Crystal; Space group; Case; Method; Remark; Result
monoclinic hafnia; P21/c, no. 14; v_O-v_Hf, on the O site with 3 Hf neighbours at a mean 2.08 Å, net spin 1 μB at charge -1 and 0 μB at charge -2; HISS; "one charge is never the lowest (negative U); this method missed its lab check"; "transition level above valence band (-1/-2) 2.12 eV; transition level below conduction band (-1/-2) 4.46 eV"
wurtzite aluminum nitride; P63mc, no. 186; Pd_Al defect, net spin 1 μB at charge +2 and 2 μB at charge +1; r2SCAN meta-GGA; "one charge would lose its carrier to a band; this method missed its lab check"; "transition level above valence band (+2/+1) -0.11 eV; transition level below conduction band (+2/+1) 5.01 eV"
alpha-quartz silicon dioxide; -; H_i-Zr_Si, net spin 1 μB at charge 0 and 0 μB at charge -1, in a metastable form at charge 0; HISS; "one charge is never the lowest (negative U); this method missed its lab check"; "transition level above valence band (0/-1) 4.74 eV; transition level below conduction band (0/-1) 4.23 eV"
θ-aluminum oxide; -; v_Al defect, on the Al site with 4 O neighbours at a mean 1.77 Å, net spin 3 μB at charge 0 and 2 μB at charge -1; HSE06 hybrid DFT; the spin is unsure; "transition level above valence band (0/-1) 1.18 eV; transition level below conduction band (0/-1) 5.40 eV"
β-Ga2O3; C2/m; Zn on Ga's site next to Zn on Ga's site, in its lowest form at each charge; HSE06 hybrid DFT; "its two charges lie on unlike sites or axes; not checked against measurements"; "transition level above valence band (0/-1) 1.34 eV; pressure coefficient of the transition level's height above the valence band (0/-1) -13 meV/GPa; pressure coefficient of the transition level's depth below the conduction band (0/-1) 59 meV/GPa"